DFT results

Task: estimate the TASK result for Ga on As's site near the interface of Al2O3 on cation-terminated In0.5Ga0.5As(001) (0.7 Å into the In0.5Ga0.5As from interface 2, the lower cation-terminated (001) face of In0.5Ga0.5As against Al2O3, at a site bonded to 2 Ga + 2 In) (remark: one site in one model; includes a wider rearrangement of the stack; not converged with the cell's size; its depth differs with its charge; the same calculation in HSE06 missed its lab check).
Answer: transition level above valence band of In0.5Ga0.5As (0/-2) 0.71 eV